Within HSE06, Au at the Ga position (Au(Ga)) in ordered Ga0.125Al0.875N in Cm (an ordered alloy) is found to have a nearest-neighbour distance dNN of Au (neighbour: N), charge -2 of 2.19 angstrom and an off-center distance of the Au dopant, charge state -2 of 0.21 angstrom.